DFT results

With DFT-r2SCAN, we obtain for Na5CuSb2 (R-3m) a formation energy of -0.45 eV per atom.